Nb2O5 [#12] | HSE06 (remark: doubtful: a label or description may not fit the structure that was computed) | D_calc 3.573 g/cm3 | minimum first-shell distance around Nb 1.805 angstrom | d_max from Nb to its first coordination shell 2.121 angstrom [experimental value: Nb2O5 (phase not stated): density 4.47 g/cm³ (given as specific gravity)]
W2Se3Te [P3m1] | r2SCAN+rVV10 | D_calc 9.245 g/cm3 | mean nearest-neighbor separation 2.570 angstrom | a-axis length 3.362 angstrom | unit-cell parameter c 13.44 angstrom | average nearest-neighbor distance at the 6-coordinate W site 2.584 angstrom
Cd4SnS4Te [#160] | PBEsol | D_calc 6.274 g/cm3 | mean nearest-neighbor separation 2.754 angstrom | a-axis length 3.948 angstrom | unit-cell parameter c 48.48 angstrom | average nearest-neighbor distance at the 6-coordinate Cd site 2.765 angstrom
Hg2Cd2S3Te [P4mm] | r2SCAN | D_calc 7.368 g/cm3 | mean nearest-neighbor separation 2.645 angstrom | a-axis length 3.848 angstrom | unit-cell parameter c 12.93 angstrom | average nearest-neighbor distance at the 6-coordinate Hg site 2.948 angstrom
Ba2PbO2S2 [#11] | r2SCAN | D_calc 5.722 g/cm3 | mean nearest-neighbor separation 2.373 angstrom | a-axis length 6.939 angstrom | b lattice parameter 6.337 angstrom | unit-cell parameter c 7.919 angstrom | lattice parameter β (conventional cell) 105.6 deg
C3Se2 [Cmce] | r2SCAN+D3(BJ) | D_calc 2.839 g/cm3 | mean nearest-neighbor separation 1.443 angstrom | a-axis length 6.343 angstrom | b lattice parameter 5.417 angstrom | unit-cell parameter c 13.21 angstrom | avg. 1NN shell distance (Se site) 1.698 angstrom
MgCd2ZnTe4 [#160], R3m site ordering, fraction of unlike pairs = 10% | HSE06 | D_calc 5.144 g/cm3 | mean nearest-neighbor separation 2.764 angstrom | a-axis length 4.545 angstrom | unit-cell parameter c 89.32 angstrom
IrFe5 [#12] | PBEsol | D_calc 12.28 g/cm3 | mean nearest-neighbor separation 2.397 angstrom | a-axis length 7.809 angstrom | b lattice parameter 3.476 angstrom | unit-cell parameter c 4.953 angstrom | lattice parameter β (conventional cell) 108.5 deg
TiSe [#187] | PBEsol | D_calc 6.375 g/cm3 | mean nearest-neighbor separation 2.570 angstrom | a-axis length 3.370 angstrom | unit-cell parameter c 3.359 angstrom | average nearest-neighbor distance at the 6-coordinate Ti site 2.570 angstrom
MnPdNi6 [#187] | PBEsol | D_calc 9.486 g/cm3 | mean nearest-neighbor separation 2.477 angstrom | a-axis length 5.036 angstrom | unit-cell parameter c 4.093 angstrom | average nearest-neighbor distance at the 12-coordinate Mn site 2.523 angstrom
Cs2CdClI3 [Immm] | r2SCAN | D_calc 4.268 g/cm3 | mean nearest-neighbor separation 3.139 angstrom | a-axis length 5.447 angstrom | b lattice parameter 5.952 angstrom | unit-cell parameter c 19.07 angstrom | average nearest-neighbor distance at the 2-coordinate Cd site 2.724 angstrom
Pt3S3Se2Te [#156] | rev-vdW-DF2 | D_calc 8.991 g/cm3 | mean nearest-neighbor separation 2.542 angstrom | a-axis length 3.617 angstrom | unit-cell parameter c 15.76 angstrom | avg. 1NN shell distance (Pt site) 2.536 angstrom
K2TeCl4Br2 [#139] | HSE06 | D_calc 2.918 g/cm3 | mean nearest-neighbor separation 2.821 angstrom | a-axis length 7.357 angstrom | unit-cell parameter c 10.67 angstrom | average nearest-neighbor distance at the 12-coordinate K site 3.711 angstrom
SbInO3 [#62] | r2SCAN | D_calc 7.013 g/cm3 | mean nearest-neighbor separation 2.059 angstrom | a-axis length 6.159 angstrom | b lattice parameter 8.001 angstrom | unit-cell parameter c 5.470 angstrom | average nearest-neighbor distance at the 8-coordinate Sb site 2.585 angstrom
Ba2RuCdO6 [Fm-3m] | r2SCAN | D_calc 6.772 g/cm3 | mean nearest-neighbor separation 2.152 angstrom | a-axis length 8.305 angstrom | average nearest-neighbor distance at the 6-coordinate Cd site 2.238 angstrom
LaPtSn [#216] | PBEsol | D_calc 9.618 g/cm3 | mean nearest-neighbor separation 2.939 angstrom | a-axis length 6.787 angstrom | average nearest-neighbor distance at the 4-coordinate La site 2.939 angstrom